Q: What does HISS give for La6CN2 (#2)?
A: The theoretical energy band gap is 0.00 eV.